## amorphous InGaZnO4 of low density (5.53 g/cm³), Zn atom (bonded to 5 O; 2.40 Å from the defect) at interstitial H (charge +1; as a hydroxyl; nearest metals Zn at 2.4 Å, Ga at 2.6 Å, Ga at 2.6 Å, In at 3.1 Å and Zn at 3.2 Å)
HSE06 on r²SCAN geometries results
remark: such values missed their lab check; a learned potential made the glass
⁶⁷Zn quadrupolar coupling constant C_Q: -19.6 MHz